Relaxed structures from a DFT study of interstitial H near the interface of Si3N4 on Si(111)

They can include metastable forms and reference structures, such as a clean host or a free molecule. Learned potentials proposed many of the starting structures, and made any amorphous part.

A periodic cell (H26N83Si172, charge -1), relaxed in r2SCAN:
281
Lattice="11.5491 0 0 0 13.3358 0 -0.9832 0.6514 26.3475" pbc="T T T"
Si 1.615 3.392 0.493
Si 7.428 6.511 0.452
Si 11.143 6.688 0.466
Si 3.618 6.928 0.564
Si 11.225 0.314 0.733
Si 5.277 3.602 0.704
Si 1.788 10.186 0.659
Si 5.686 10.211 0.716
Si 3.493 0.19 0.775
Si 9.32 10.239 0.926
Si 9.345 3.389 1
Si 7.494 0.187 1.148
Si 1.645 5.694 1.175
Si 11.318 9.002 1.269
Si 7.473 8.856 1.387
Si 5.443 5.764 1.527
Si 3.685 9.101 1.459
Si 1.575 12.399 1.497
Si 5.467 12.41 1.55
Si 3.486 2.387 1.576
Si 7.261 2.48 1.61
Si 9.322 5.67 1.591
Si 11.327 2.416 1.718
Si 9.434 12.422 1.807
Si 1.67 5.697 3.659
Si 11.324 9.018 3.723
Si 7.449 8.981 3.79
Si 3.636 9.057 3.82
Si 3.559 2.392 3.92
Si 7.388 2.424 3.947
Si 5.512 5.748 3.889
Si 9.354 5.716 3.928
Si 1.631 12.399 3.869
Si 5.487 12.414 3.891
Si 11.31 2.389 4.024
Si 9.426 12.396 4.086
Si 1.691 7.907 4.54
Si 3.56 4.626 4.632
Si 9.397 7.951 4.624
Si 7.421 11.245 4.598
Si 3.573 11.275 4.617
Si 5.487 1.291 4.718
Si 7.419 4.631 4.718
Si 11.319 4.636 4.652
Si 5.524 7.954 4.678
Si 11.332 11.213 4.691
Si 1.671 1.261 4.751
Si 9.336 1.313 4.751
Si 1.689 7.907 6.937
Si 3.58 4.6 7.017
Si 11.278 4.604 7.014
Si 9.379 7.938 6.989
Si 5.516 7.953 7.03
Si -0.234 11.273 7.03
Si 3.592 11.278 6.962
Si 7.412 11.269 6.969
Si 1.679 1.273 7.096
Si 5.517 1.287 7.067
Si 9.344 1.302 7.096
Si 7.451 4.613 7.06
Si 1.689 10.144 7.721
Si 9.352 10.172 7.716
Si 1.64 3.515 7.848
Si -0.238 6.819 7.766
Si 3.601 6.807 7.803
Si 7.435 6.838 7.799
Si 5.496 10.18 7.802
Si -0.265 13.516 7.846
Si 3.611 13.472 7.811
Si 7.424 13.48 7.846
Si 5.526 3.52 7.852
Si 9.358 3.506 7.905
Si 1.685 10.185 10.044
Si 9.356 10.165 10.04
Si -0.247 6.805 10.117
Si 7.429 6.826 10.149
Si 3.644 13.475 10.145
Si 1.596 3.503 10.224
Si 5.518 3.531 10.226
Si 3.612 6.779 10.174
Si 5.48 10.181 10.166
Si 7.421 13.421 10.222
Si -0.253 13.561 10.218
Si 9.202 3.419 10.276
Si -0.248 9.065 10.708
Si 3.567 2.379 10.822
Si 3.547 9.014 10.83
Si 7.438 9.062 10.833
Si 9.351 5.689 10.858
Si 9.393 12.35 10.875
Si 1.699 12.404 10.871
Si 1.67 5.739 11.004
Si -0.35 2.464 11.092
Si 5.546 5.732 11.098
Si 5.484 12.359 11.109
Si 7.132 2.16 11.303
H 5.828 1.369 11.874
Si -0.273 9.088 12.997
Si 3.615 2.356 13.117
Si 3.48 9.047 13.145
Si 9.356 5.81 13.181
Si 7.4 9.085 13.154
Si 9.381 12.352 13.202
Si 1.68 12.461 13.21
Si 1.774 5.803 13.396
Si -0.299 2.57 13.53
Si 5.6 5.729 13.549
Si 5.408 12.329 13.544
Si 7.503 2.319 13.698
Si 9.368 8.051 13.866
Si -0.195 11.263 13.88
Si 1.669 1.384 14.016
Si 5.437 8.085 13.994
Si 7.45 11.25 14.02
Si 3.643 4.478 14.084
Si 1.531 8.063 14.067
Si -0.256 5.034 14.195
Si 3.4 11.128 14.167
Si 9.543 1.076 14.299
Si 5.331 1.228 14.333
Si 7.65 4.664 14.356
H 7.645 11.042 15.491
N 9.681 8.229 15.59
N 5.382 8.683 15.625
N 0.153 11.223 15.626
N 1.939 1.471 15.733
N 3.537 3.878 15.693
H 7.081 2.159 15.803
N -0.542 5.876 15.822
N 1.041 8.432 15.797
N 3.005 10.457 15.815
N 9.865 13.587 15.86
H 9.375 9.126 15.958
N 4.765 1.22 16.08
N 8.088 4.84 16.063
H 6.128 8.325 16.219
Si 3.338 2.24 16.311
Si -0.422 7.62 16.305
Si 1.335 10.108 16.317
H 1.534 0.776 16.364
H -0.316 3.157 16.63
Si 9.722 5.016 16.641
Si 4.306 9.572 16.621
Si -0.574 12.399 16.655
N 7.142 2.263 16.817
N 10.27 3.39 16.844
Si 8.775 13.361 17.19
Si 7.099 3.955 17.271
Si 4.024 4.396 17.277
N 7.052 13.017 17.265
Si 5.938 1.156 17.371
N 5.625 4.631 17.529
H 3.227 7.636 17.508
H 8.191 7.838 17.538
H 3.524 12.441 17.578
H 1.987 5.426 17.671
N 5.228 10.571 17.672
N 9.681 11.908 17.665
N 0.658 13.055 17.731
N 3.663 8.51 17.793
N 3.251 2.875 17.894
N 2.927 5.529 18.037
N 10.845 8.161 18.046
N 1.004 10.402 18.024
Si 6.62 11.507 18.028
H 0.329 0.565 18.192
N 9.603 5.802 18.176
Si 9.643 2.719 18.277
N 9.389 1.045 18.428
Si 9.288 7.426 18.404
N 7.858 10.362 18.529
N 3.229 12.163 18.51
N 8.174 3.614 18.647
Si 1.563 11.939 18.708
H 10.171 5.394 18.91
N 5.133 1.435 19.023
Si 0.094 9.341 19.036
H 0.164 3.508 19.143
Si 9.253 11.216 19.134
Si 4.463 11.155 19.169
Si 4.442 8.376 19.298
N -0.593 2.898 19.423
N 6.135 8.116 19.37
H 7.339 1.073 19.547
Si 3.76 2.551 19.451
N 5.894 12.068 19.477
Si 3.077 5.573 19.745
Si 7.351 9.256 19.677
Si 8.701 0.669 19.938
H 1.638 1.716 19.919
N 8.484 7.779 19.998
N 10.352 10.16 20.008
N 3.714 7.119 20.148
Si 7.795 4.182 20.176
Si 5.589 13.584 20.169
N 4.061 4.156 20.277
N 6.608 5.417 20.292
N 4.136 9.814 20.262
N 8.604 12.33 20.311
N 1.189 9 20.357
N 1.513 11.968 20.444
N 2.438 1.969 20.494
N 1.523 6.108 20.534
Si 6.836 7.015 20.47
Si 2.207 7.686 20.829
H 9.089 7.883 20.82
N 9.287 4.522 20.941
Si 10.382 3.16 20.995
N 9.18 1.816 21.154
N 6.776 3.239 21.236
Si 5.506 4.411 21.221
N 7.207 9.939 21.216
N 4.379 12.958 21.269
Si 1.368 10.49 21.371
N 6.578 0.653 21.57
Si 2.776 12.511 21.619
Si 7.748 11.554 21.711
N 0.339 3.913 21.787
Si 10.219 10.108 21.784
Si 0.667 5.574 21.906
Si 7.618 1.961 21.97
Si 3.777 9.648 22.032
N 6.534 7.359 22.142
Si 2.073 1.953 22.206
N 2.749 10.934 22.338
N 2.739 8.256 22.375
Si 9.431 5.04 22.528
N -0.837 6.21 22.524
Si 6.61 8.979 22.547
N 0.156 10.443 22.519
N 9.127 11.175 22.602
Si 5.496 13.14 22.573
N 9.615 8.703 22.758
N 2.428 13.671 22.772
N 5.184 4.993 22.866
N 6.539 11.894 23.011
H 2.612 5.487 23.104
N 5.085 9.553 23.067
N 0.598 1.915 23.189
N 3.334 2.693 23.243
N 8.056 5.51 23.321
N 1.691 5.888 23.286
N 9.956 3.623 23.415
Si 6.457 6.116 23.387
Si 0.103 3.522 23.49
N 7.819 1.906 23.667
Si 10.489 7.481 23.651
Si 1.983 7.549 23.774
Si 8.912 9.929 23.793
Si 3.302 1.075 24.029
Si 4.391 3.856 23.997
N 4.968 13.912 24.013
N 0.433 8.213 24.132
N 7.295 9.537 24.083
Si 5.95 10.658 24.074
Si 0.204 9.953 24.178
Si 6.363 1.533 24.559
Si 9.126 2.674 24.59
Si 0.589 1.706 24.899
N 5.609 2.994 24.863
N 10.183 10.175 24.903
Si 8.352 5.707 25.005
H 3.919 7.975 24.964
H 2.048 11.187 24.976
N 6.728 6.455 25.149
N 9.682 6.88 25.127
N 0.642 3.486 25.161
H 6.291 3.671 25.204
N 2.973 7.666 25.169
H 4.951 12.261 25.221
H 3.336 5.548 25.32
N 1.144 10.838 25.268
H 10.143 11.1 25.314
N 2.166 0.992 25.383
N 10.352 1.469 25.351
N 3.866 4.687 25.389
N 5.058 11.257 25.376
N 8.536 4.04 25.597
H 7.677 13.334 25.6
H 8.147 11.282 25.836
N 7.074 0.769 25.861

A periodic cell (H26N83Si172, charge -1), relaxed in r2SCAN:
281
Lattice="11.5491 0 0 0 13.3358 0 -0.9832 0.6514 26.3475" pbc="T T T"
Si 7.429 6.509 0.448
Si 1.614 3.39 0.49
Si 11.142 6.684 0.464
Si 3.618 6.927 0.56
Si 11.225 0.312 0.732
Si 5.276 3.602 0.701
Si 1.788 10.184 0.658
Si 5.686 10.21 0.713
Si 3.493 0.189 0.773
Si 9.32 10.239 0.923
Si 9.344 3.388 1
Si 7.493 0.185 1.145
Si 1.646 5.693 1.17
Si 11.317 9.002 1.263
Si 7.474 8.855 1.384
Si 5.444 5.765 1.523
Si 3.685 9.101 1.456
Si 1.575 12.398 1.495
Si 5.467 12.409 1.546
Si 3.486 2.386 1.573
Si 7.259 2.479 1.607
Si 9.322 5.669 1.591
Si 11.326 2.414 1.717
Si 9.434 12.42 1.803
Si 1.674 5.702 3.652
Si 11.325 9.022 3.718
Si 7.449 8.985 3.786
Si 3.637 9.06 3.816
Si 3.558 2.396 3.916
Si 7.386 2.426 3.944
Si 9.354 5.721 3.927
Si 5.514 5.755 3.885
Si 1.631 12.402 3.867
Si 5.487 12.416 3.887
Si 11.308 2.389 4.024
Si 9.427 12.396 4.082
Si 1.692 7.912 4.535
Si 3.564 4.631 4.626
Si 11.325 4.641 4.642
Si 9.398 7.956 4.622
Si 7.422 11.249 4.595
Si 3.573 11.279 4.614
Si 1.671 1.264 4.75
Si 5.484 1.293 4.714
Si 9.332 1.311 4.748
Si 7.418 4.634 4.713
Si 5.524 7.961 4.677
Si 11.333 11.216 4.69
Si 1.692 7.919 6.931
Si -0.246 4.622 7.003
Si 3.585 4.612 7.009
Si 9.378 7.949 6.986
Si 5.514 7.962 7.031
Si -0.234 11.28 7.028
Si 3.592 11.285 6.958
Si 7.413 11.278 6.965
Si 1.679 1.28 7.095
Si 5.512 1.298 7.061
Si 9.339 1.292 7.095
Si 7.438 4.624 7.054
Si 1.69 10.153 7.721
Si 9.352 10.182 7.716
Si 1.655 3.522 7.849
Si 9.37 3.517 7.842
Si -0.236 6.834 7.762
Si 3.599 6.816 7.802
Si 7.435 6.848 7.795
Si 5.498 10.193 7.802
Si -0.264 13.521 7.85
Si 3.611 13.479 7.807
Si 5.518 3.527 7.86
Si 7.406 13.485 7.853
Si 1.689 10.187 10.045
Si 9.353 10.188 10.04
Si -0.234 6.817 10.113
Si 7.414 6.836 10.143
Si 3.631 13.473 10.141
Si 1.653 3.52 10.228
Si 5.59 3.508 10.244
Si 9.374 3.479 10.207
Si 3.631 6.787 10.171
Si 5.497 10.2 10.167
Si 7.419 13.474 10.236
Si -0.258 13.558 10.222
Si -0.253 9.079 10.714
Si 3.622 2.369 10.842
Si 3.558 9.029 10.833
Si 7.446 9.073 10.838
Si 9.351 5.737 10.873
Si 1.691 12.403 10.886
Si 9.377 12.367 10.905
Si 1.686 5.756 11.014
Si 7.486 2.339 11.086
Si -0.272 2.451 11.129
Si 5.552 5.724 11.115
Si 5.48 12.375 11.117
H 5.906 3.342 12.819
Si -0.285 9.107 13.002
Si 3.547 2.345 13.138
Si 3.455 9.065 13.145
Si 9.348 5.835 13.196
Si 7.386 9.102 13.155
Si 9.368 12.411 13.23
Si 1.65 12.479 13.225
Si 1.764 5.803 13.406
Si 7.105 2.546 13.496
Si -0.379 2.567 13.558
Si 5.574 5.771 13.563
Si 5.389 12.318 13.565
Si 9.359 8.073 13.865
Si -0.22 11.278 13.886
Si 1.597 1.399 14.02
Si 5.412 8.113 13.988
Si 7.452 11.266 14.016
Si 3.635 4.477 14.087
Si 1.516 8.065 14.064
Si -0.269 5.028 14.192
Si 3.368 11.137 14.167
Si 9.4 1.136 14.361
Si 5.232 1.196 14.357
Si 7.616 4.74 14.37
H 7.628 11.041 15.486
N 9.677 8.237 15.589
N 5.382 8.716 15.616
N 0.149 11.214 15.627
N 1.899 1.489 15.737
N 3.531 3.872 15.695
H 7.24 2.09 15.778
N -0.546 5.875 15.821
N 1.036 8.428 15.797
N 2.997 10.46 15.816
N 9.877 13.564 15.871
H 9.376 9.132 15.964
N 4.72 1.188 16.101
N 8.099 4.833 16.064
H 6.139 8.366 16.199
Si 3.308 2.237 16.318
Si -0.429 7.617 16.302
Si 1.328 10.104 16.317
H 1.504 0.787 16.366
H -0.316 3.135 16.621
Si 9.731 5.007 16.647
Si 4.301 9.582 16.622
Si -0.572 12.392 16.66
N 7.133 2.247 16.782
N 10.277 3.38 16.849
Si 8.784 13.338 17.194
Si 7.101 3.931 17.25
Si 4.026 4.387 17.276
N 7.054 13.007 17.262
Si 5.937 1.146 17.353
N 5.629 4.607 17.527
H 3.226 7.636 17.502
H 8.189 7.811 17.537
H 3.525 12.45 17.592
H 1.996 5.427 17.664
N 5.224 10.571 17.678
N 9.689 11.889 17.678
N 0.661 13.047 17.737
N 3.662 8.509 17.79
N 3.237 2.874 17.9
N 2.935 5.529 18.034
N 10.841 8.155 18.046
N 1.004 10.394 18.026
Si 6.619 11.503 18.03
H 0.329 0.556 18.197
N 9.615 5.789 18.185
Si 9.643 2.704 18.275
N 9.386 1.032 18.432
Si 9.288 7.412 18.407
N 7.854 10.354 18.532
N 3.228 12.161 18.519
N 8.17 3.598 18.637
Si 1.562 11.932 18.712
H 10.213 5.396 18.904
N 5.137 1.435 19.015
Si 0.092 9.334 19.037
H 0.164 3.493 19.14
Si 9.252 11.203 19.142
Si 4.463 11.155 19.175
Si 4.44 8.373 19.295
Si 3.761 2.545 19.449
N -0.593 2.884 19.423
N 6.133 8.11 19.369
H 7.336 1.058 19.549
N 5.897 12.065 19.482
Si 3.079 5.569 19.742
Si 7.349 9.248 19.678
Si 8.7 0.658 19.941
H 1.638 1.717 19.919
N 8.482 7.771 19.998
N 10.35 10.147 20.014
N 3.713 7.116 20.146
Si 7.794 4.174 20.164
Si 5.592 13.585 20.165
N 4.06 4.152 20.276
N 6.608 5.41 20.287
N 4.135 9.81 20.264
N 8.602 12.32 20.317
N 1.187 8.993 20.358
N 1.509 11.961 20.448
N 2.44 1.961 20.495
N 1.523 6.101 20.532
Si 6.833 7.008 20.467
Si 2.206 7.68 20.827
H 9.086 7.875 20.821
N 9.284 4.511 20.937
Si 10.38 3.151 20.992
N 9.179 1.807 21.156
N 6.777 3.235 21.23
Si 5.507 4.405 21.217
N 7.207 9.929 21.218
N 4.377 12.955 21.265
Si 1.366 10.483 21.374
N 6.574 0.653 21.572
Si 2.775 12.505 21.619
Si 7.747 11.544 21.713
N 0.337 3.907 21.785
Si 10.217 10.098 21.787
Si 0.666 5.567 21.903
Si 7.617 1.958 21.968
Si 3.776 9.642 22.031
N 6.531 7.351 22.141
Si 2.073 1.946 22.206
N 2.749 10.928 22.34
N 2.738 8.25 22.374
Si 9.429 5.032 22.523
N -0.838 6.203 22.521
Si 6.607 8.97 22.548
N 0.154 10.434 22.522
N 9.125 11.165 22.606
Si 5.494 13.135 22.57
N 9.613 8.694 22.761
N 2.427 13.664 22.774
N 5.186 4.985 22.864
N 6.536 11.888 23.009
H 2.61 5.481 23.1
N 5.083 9.545 23.068
N 0.598 1.91 23.189
N 3.333 2.687 23.244
N 8.055 5.503 23.318
N 1.69 5.881 23.285
N 9.955 3.619 23.416
Si 6.456 6.108 23.384
Si 0.102 3.517 23.488
Si 10.488 7.473 23.65
N 7.817 1.905 23.667
Si 1.981 7.542 23.772
Si 8.91 9.92 23.795
Si 3.302 1.07 24.029
Si 4.391 3.85 23.995
N 4.967 13.905 24.013
N 0.432 8.205 24.134
N 7.292 9.529 24.085
Si 5.948 10.652 24.072
Si 0.202 9.944 24.179
Si 6.361 1.528 24.557
Si 9.124 2.671 24.588
Si 0.589 1.702 24.898
N 5.606 2.988 24.866
N 10.181 10.167 24.907
Si 8.352 5.701 25.001
H 3.917 7.974 24.959
H 2.045 11.184 24.972
N 6.728 6.449 25.147
N 9.682 6.873 25.126
N 0.642 3.482 25.161
H 6.289 3.664 25.205
N 2.973 7.662 25.166
H 4.949 12.257 25.216
H 3.341 5.549 25.316
N 1.143 10.833 25.268
H 10.143 11.097 25.308
N 2.166 0.988 25.383
N 10.351 1.466 25.351
N 3.867 4.686 25.386
N 5.057 11.253 25.375
N 8.535 4.036 25.597
H 7.676 13.33 25.599
H 8.146 11.283 25.833
N 7.075 0.766 25.86

A periodic cell (H26N83Si172, charge -1), relaxed in r2SCAN:
281
Lattice="11.5491 0 0 0 13.3358 0 -0.9832 0.6514 26.3475" pbc="T T T"
Si 7.429 6.516 0.449
Si 1.614 3.398 0.49
Si 11.141 6.693 0.462
Si 3.618 6.935 0.56
Si 11.225 0.319 0.734
Si 5.276 3.608 0.702
Si 1.787 10.192 0.658
Si 5.686 10.217 0.714
Si 3.493 0.196 0.775
Si 9.32 10.247 0.924
Si 9.344 3.394 1.001
Si 7.494 0.193 1.147
Si 1.645 5.702 1.167
Si 11.316 9.01 1.265
Si 7.474 8.864 1.387
Si 5.443 5.772 1.523
Si 3.685 9.109 1.456
Si 1.575 12.405 1.497
Si 5.468 12.416 1.547
Si 3.485 2.394 1.573
Si 7.259 2.486 1.608
Si 9.323 5.676 1.59
Si 11.326 2.422 1.718
Si 9.435 12.428 1.806
Si 1.672 5.712 3.646
Si 11.324 9.032 3.719
Si 7.45 8.997 3.791
Si 3.638 9.07 3.815
Si 3.557 2.405 3.916
Si 7.386 2.435 3.945
Si 9.355 5.731 3.927
Si 5.512 5.764 3.883
Si 1.631 12.411 3.869
Si 5.487 12.426 3.888
Si 11.307 2.399 4.025
Si 9.427 12.406 4.084
Si 1.692 7.922 4.532
Si 3.559 4.642 4.62
Si 11.326 4.651 4.64
Si 9.398 7.966 4.623
Si 3.573 11.287 4.615
Si 7.422 11.263 4.605
Si 5.484 1.303 4.714
Si 7.418 4.645 4.709
Si 5.525 7.97 4.676
Si 11.332 11.226 4.693
Si 1.67 1.273 4.75
Si 9.331 1.321 4.751
Si 1.693 7.929 6.928
Si -0.244 4.631 7.001
Si 3.578 4.624 7
Si 7.441 4.636 7.049
Si 5.516 7.971 7.028
Si 9.38 7.958 6.988
Si -0.234 11.287 7.032
Si 3.593 11.293 6.96
Si 7.413 11.298 6.979
Si 1.678 1.287 7.095
Si 5.514 1.304 7.061
Si 9.335 1.301 7.097
Si 1.69 10.162 7.723
Si 9.35 10.191 7.72
Si -0.266 0.195 7.849
Si 5.513 3.539 7.834
Si 9.373 3.527 7.837
Si -0.233 6.843 7.76
Si 3.6 6.826 7.798
Si 7.436 6.858 7.795
Si 5.5 10.2 7.802
Si 3.611 13.488 7.807
Si 1.655 3.528 7.852
Si 7.406 13.505 7.882
Si 1.69 10.2 10.048
Si 9.347 10.202 10.045
Si -0.227 6.838 10.11
Si 7.417 6.847 10.145
Si 3.632 13.476 10.141
Si 1.649 3.524 10.234
Si 9.353 3.525 10.197
Si 5.563 3.551 10.204
Si 3.626 6.801 10.168
Si 5.494 10.21 10.166
Si -0.265 13.566 10.222
Si 7.393 13.53 10.278
Si -0.251 9.096 10.718
Si 3.625 2.375 10.837
Si 3.558 9.039 10.836
Si 7.441 9.081 10.844
Si 9.362 5.765 10.872
Si 1.689 12.415 10.884
Si 9.358 12.389 10.896
Si 1.686 5.764 11.012
Si 7.448 2.434 11.093
Si -0.295 2.463 11.113
Si 5.543 5.742 11.105
Si 5.477 12.38 11.127
H 7.261 0.553 12.867
Si -0.268 9.07 13.007
Si 3.614 2.334 13.139
Si 3.478 9.038 13.149
Si 9.334 5.787 13.193
Si 7.398 9.079 13.165
Si 9.395 12.334 13.217
Si 1.677 12.45 13.222
Si 1.786 5.791 13.403
Si 7.43 2.018 13.542
Si 5.625 5.711 13.547
Si -0.306 2.578 13.553
Si 5.409 12.312 13.565
Si 9.366 8.032 13.865
Si -0.189 11.241 13.886
Si 1.656 1.376 14.014
Si 5.432 8.067 13.991
Si 7.46 11.244 14.03
Si 3.661 4.469 14.084
Si 1.537 8.046 14.071
Si -0.256 5.036 14.186
Si 3.4 11.112 14.17
Si 9.563 1.043 14.312
Si 7.649 4.541 14.322
Si 5.282 1.174 14.391
H 7.638 11.012 15.501
N 9.681 8.218 15.589
N 5.375 8.661 15.625
N 0.159 11.208 15.633
N 1.914 1.483 15.735
N 3.535 3.875 15.697
H 7.084 2.148 15.774
N -0.542 5.867 15.814
N 1.043 8.419 15.8
N 3.006 10.444 15.82
N 9.888 13.575 15.876
N 8.09 4.81 16.036
H 9.378 9.118 15.951
N 4.722 1.202 16.118
H 6.114 8.291 16.22
Si 3.311 2.244 16.327
Si -0.422 7.608 16.304
Si 1.339 10.094 16.322
H 1.521 0.774 16.357
H -0.307 3.157 16.638
Si 9.714 5.005 16.624
Si 4.309 9.562 16.622
Si -0.565 12.385 16.664
N 7.122 2.261 16.789
N 10.275 3.383 16.84
Si 8.782 13.349 17.192
Si 7.098 3.947 17.251
Si 4.027 4.399 17.279
N 7.055 13.015 17.266
Si 5.935 1.155 17.373
N 5.628 4.629 17.531
H 3.231 7.628 17.514
H 8.184 7.845 17.535
H 3.526 12.445 17.585
H 1.992 5.427 17.671
N 5.231 10.564 17.671
N 9.686 11.899 17.673
N 0.665 13.045 17.737
N 3.664 8.504 17.798
N 3.235 2.885 17.906
N 2.932 5.537 18.037
N 10.844 8.153 18.047
N 1.007 10.392 18.029
Si 6.621 11.504 18.027
H 0.335 0.556 18.195
N 9.591 5.798 18.158
Si 9.642 2.714 18.27
N 9.386 1.04 18.429
Si 9.282 7.422 18.395
N 7.857 10.359 18.533
N 3.231 12.157 18.514
N 8.169 3.604 18.637
Si 1.567 11.929 18.712
H 10.177 5.398 18.883
N 5.132 1.438 19.027
Si 0.093 9.333 19.039
H 0.163 3.505 19.137
Si 9.253 11.21 19.14
Si 4.465 11.15 19.167
Si 4.443 8.372 19.302
N -0.593 2.894 19.418
N 6.136 8.113 19.372
H 7.337 1.068 19.548
Si 3.758 2.552 19.455
N 5.893 12.068 19.476
Si 3.079 5.572 19.745
Si 7.352 9.253 19.679
Si 8.7 0.666 19.938
H 1.632 1.729 19.921
N 8.484 7.774 19.994
N 10.351 10.153 20.012
Si 7.792 4.177 20.165
N 3.716 7.116 20.154
Si 5.589 13.583 20.17
N 4.059 4.155 20.281
N 6.608 5.414 20.29
N 4.137 9.812 20.265
N 8.604 12.328 20.314
N 1.187 8.995 20.361
N 1.514 11.963 20.448
N 2.437 1.965 20.498
N 1.523 6.105 20.533
Si 6.837 7.012 20.468
Si 2.207 7.683 20.83
H 9.093 7.874 20.813
N 9.283 4.519 20.935
Si 10.38 3.159 20.987
N 9.18 1.814 21.153
N 6.776 3.237 21.231
Si 5.507 4.41 21.22
N 7.208 9.936 21.218
N 4.379 12.957 21.271
Si 1.368 10.486 21.375
N 6.579 0.651 21.571
Si 2.776 12.507 21.621
Si 7.748 11.552 21.713
N 0.334 3.912 21.784
Si 10.219 10.105 21.786
Si 0.664 5.573 21.903
Si 7.618 1.961 21.968
Si 3.777 9.646 22.033
N 6.534 7.357 22.142
Si 2.073 1.949 22.208
N 2.75 10.931 22.342
N 2.739 8.254 22.376
Si 9.428 5.037 22.523
N -0.84 6.209 22.52
Si 6.61 8.976 22.548
N 0.155 10.441 22.521
N 9.127 11.172 22.604
Si 5.497 13.139 22.574
N 9.613 8.701 22.759
N 2.428 13.668 22.776
N 5.186 4.991 22.866
N 6.539 11.892 23.012
H 2.608 5.485 23.102
N 5.085 9.549 23.069
N 0.598 1.915 23.19
N 3.334 2.691 23.245
N 8.055 5.509 23.319
N 1.688 5.886 23.285
N 9.954 3.626 23.417
Si 6.456 6.115 23.385
Si 0.101 3.522 23.487
Si 10.487 7.479 23.649
N 7.818 1.909 23.666
Si 1.981 7.547 23.773
Si 8.912 9.927 23.794
Si 3.303 1.074 24.031
Si 4.391 3.856 23.997
N 4.969 13.912 24.015
N 0.431 8.211 24.133
N 7.295 9.534 24.086
Si 5.95 10.656 24.074
Si 0.202 9.951 24.179
Si 6.363 1.535 24.558
Si 9.124 2.677 24.589
Si 0.589 1.709 24.899
N 5.607 2.994 24.867
N 10.182 10.175 24.906
Si 8.352 5.708 25.001
H 3.917 7.98 24.958
H 2.045 11.191 24.972
N 6.729 6.457 25.148
N 9.681 6.881 25.125
N 0.642 3.489 25.16
H 6.289 3.671 25.207
N 2.972 7.668 25.166
H 4.952 12.262 25.216
H 3.341 5.555 25.316
N 1.142 10.84 25.268
H 10.143 11.103 25.309
N 2.166 0.995 25.384
N 10.351 1.472 25.352
N 3.867 4.692 25.387
N 5.058 11.258 25.375
N 8.535 4.042 25.598
H 7.678 13.338 25.601
H 8.146 11.291 25.834
N 7.077 0.774 25.861
